Simulation summary

Formula  Space group  Case  Method  Remark  Result
Cu₂AgAsSe₃S  #8  -  r2SCAN  -  volume 21.9 Å³ per atom
CaInGe  P63/mmc  Ta substituting for Ca (next to 6 Ge), 25% Ta  N12  -  density of states within about 0.4 eV of the Fermi level 0.548 states/eV per atom
Ni₃PtCo₂Fe₂  #25  neutral iron-site vacancy (next to 6 Co and 6 Ni), 32-atom supercell, referenced to the pure elements  PBEsol  -  formation energy 2.39 eV
TlSO₂F  #11  -  PBEsol  -  volume 18.7 Å³ per atom
GaAl6As6Sb  R3m  neutral Sb-on-Al antisite (site 4 of 6), 42-atom cell, from the pure elements  PBEsol  -  formation energy 2.45 eV
titanium aluminide (010) surface  #51  thickness t = 17.4 Å  r²SCAN+D3(BJ)-ATM  -  work function 4.02 eV
LaZnSi  I41md  (110) surface, 7.5 Å film  HSE06  doubtful: it includes the strain energy of another functional's geometry  surface energy 1.17 J/m²
TiZr₂N (112̄0) surface  #194  thickness t = 4.8 Å  HSE06  -  work function 3.08 eV
PbSnSi₄Ge₆  #5  -  r2SCAN  -  density 5.082 g/cm³; mean distance to the nearest neighbour 2.449 Å; lattice constant a 5.771 Å; lattice constant b 17.21 Å; lattice constant c 5.751 Å; β of the conventional cell 90.01 °
beryllium diphosphide  #15  aluminum incorporated on the phosphorus sublattice (site 1 of 5), substitution level 1/16  HSE12s  -  calculated widest gap near the Fermi level 0.207 eV; calculated gap between filled and empty levels 0.207 eV; net spin moment of the cell 0.001 μB; largest spin moment on one atom 0.000 μB
BeCsBr₃  #12  -  r2SCAN  -  lattice constant a 11.89 Å; lattice constant b 9.556 Å; lattice constant c 5.936 Å
scheelite gadolinium vanadate  -  chlorine incorporated on the oxygen sublattice, substitution level 1/16  HSE06  -  calculated gap between filled and empty levels 2.707 eV; net spin moment of the cell 29 μB; largest spin moment on one atom 6.849 μB